Calculated properties

HSE06 gives the (Ge_Al + V_N) complex in wurtzite aluminum nitride in P63mc (charge -1, spin 1/2, about Cs symmetry, nucleus: Al with 3 N at 1.92 to 1.96 Å, 2.77 Å from the atom with the most spin, mean of 2 alike) (remark: this charge is never the stable one; the isotropic part lacks core polarization) an isotropic component of the aluminum-27 hyperfine interaction of 312 MHz and a ²⁷Al anisotropic hyperfine constant b (A∥ = a + 2b) of 18.0 MHz.